Simulation summary

Within MACE-MPA-0 (machine-learned potential), Ir2Co5 (space group C2/m, #12) is found to have a heat of formation of 0.04 eV per atom.
Within r2SCAN, V4W5 (space group I4/mmm, #139) is found to have a heat of formation of -0.08 eV per atom.
Within PBEsol, Cu8Sn (space group I4/mmm) is found to have a heat of formation of 0.01 eV per atom.
AgAuTe (space group C2/m, #12) was studied in r2SCAN (remark: doubtful: it relaxed to a cell whose proportions differ from the given one's by over 8%), where its heat of formation equals -0.10 eV per atom.
Ti4Mn4VFe3Al4 (space group P-43m, #215) was studied in MACE-MPA-0 (machine-learned potential), where its heat of formation equals -0.33 eV per atom.
PdAgF4 (space group C2/m, #12) was studied in HSE06 (remark: doubtful: it includes the strain energy of another functional's geometry), where its heat of formation equals -1.23 eV per atom.
Within r2SCAN, Co2P2O7 (space group C2/m) is found to have a heat of formation of -2.04 eV per atom.
Within PBEsol, Zr6Ti12O (space group R-3m, #166) is found to have a heat of formation of -0.27 eV per atom.
Within optB86b-vdW, In2PAs (space group Pmn2_1, #31) (remark: doubtful: it includes the strain energy of another functional's geometry) is found to have a heat of formation of -0.18 eV per atom.
Eu2IrPt3 (space group R-3m, #166) was studied in r2SCAN, where its heat of formation equals -0.96 eV per atom.
Within r²SCAN+rVV10, MoPd2 (space group Cmcm, #63) (remark: doubtful: it includes the strain energy of another functional's geometry) is found to have a heat of formation of -0.09 eV per atom.
Ca6Cu2N4SO (space group I4/mmm, #139) was studied in PBEsol, where its heat of formation equals -1.12 eV per atom.
Sc2SiTe (space group R-3m, #166) was studied in HSE06 (remark: doubtful: it includes the strain energy of another functional's geometry), where its heat of formation equals -1.10 eV per atom.
WAlO4 (space group P2_1/c, #14) was studied in PBEsol, where its heat of formation equals -2.43 eV per atom.
Ba3LaY3O9 (space group R3, #146) was studied in mBEEF (remark: doubtful: it includes the strain energy of another functional's geometry), where its heat of formation equals -3.49 eV per atom.
YSc2Hf3C5N (space group P1, #1) was studied in PET-OMAD-S (machine-learned potential), where its heat of formation equals -0.86 eV per atom.
MoCrP4 (space group Cm) was studied in HSE06, where its heat of formation equals -0.35 eV per atom.
Within MACE-MPA-0 (machine-learned potential), Ba2Ag (space group I4/mmm, #139) is found to have a heat of formation of -0.17 eV per atom.
Within BLYP, Sn2SiGeO8 (space group I-4m2) is found to have a heat of formation of -1.68 eV per atom.
Within SOGGA, Ba6Zn6Ge3SnSi2 (space group P-62m) (remark: doubtful: it includes the strain energy of another functional's geometry) is found to have a heat of formation of -0.45 eV per atom.
Within HSE06, Ta5TiIn2 (space group I4/mmm, #139) is found to have a heat of formation of 0.02 eV per atom.
Within HSE06, Li2AgAsS4 (space group I-42m, #121) is found to have a heat of formation of -0.67 eV per atom.
Sn4Ge4SeSTe6 (space group P-1, #2) was studied in AM05 (remark: doubtful: it includes the strain energy of another functional's geometry), where its heat of formation equals -0.20 eV per atom.
Within LDA, SiBiTe3 (space group P-31m, #162) is found to have a heat of formation of -0.14 eV per atom.